DFT results

Task: estimate the r²SCAN+rVV10 result for PCl<sub>3</sub> adsorbate on a bare silicon (100) substrate, p(2×2) buckled-dimer surface (undissociated, 0.85 molecules/nm²) (remark: at best metastable, as a reacted form is lower in r2SCAN+rVV10).
Answer: shortest P_ads–Si_surf bond distance 2.30 Å and largest change in P-Cl bond length on adsorption -0.041 Å

Task: estimate the rev-vdW-DF2 result for PH on the Ni/Si-terminated NiSi(010) surface (b < a < c setting).
Answer: smallest bond length between P of the adsorbate and Si of the surface 2.24 Å, smallest bond length between P of the adsorbate and Ni of the surface 2.27 Å and P–H bond length in the adsorbate 1.43 Å

Task: estimate the rev-vdW-DF2 result for PH on Si-terminated tetragonal MoSi<sub>2</sub>(112).
Answer: smallest bond length between P of the adsorbate and Si of the surface 2.19 Å, smallest bond length between P of the adsorbate and Mo of the surface 2.72 Å and P–H bond length in the adsorbate 1.44 Å

Task: estimate the rev-vdW-DF2 result for atomic P surface species on the Si-terminated (10-12) face of NbSi<sub>2</sub>.
Answer: smallest bond length between P of the adsorbate and Si of the surface 2.24 Å and smallest bond length between P of the adsorbate and Nb of the surface 2.67 Å

Task: estimate the rev-vdW-DF2 result for PF<sub>3</sub> on Co/Si-terminated CoSi(100) with 15.4 preadsorbed Si atoms per nm² (periodic surface cell of 1.17 square nanometres).
Answer: smallest bond length between P of the adsorbate and Si of the surface 2.31 Å and longest F-P bond length in the adsorbate 1.63 Å

Q: What does rev-vdW-DF2 give for PH3 adsorbed on Si-terminated PtSi(011) (axes b < a < c)?
A: The smallest bond length between P of the adsorbate and Si of the surface is 2.29 Å and the P–H bond length in the adsorbate is 1.42 Å.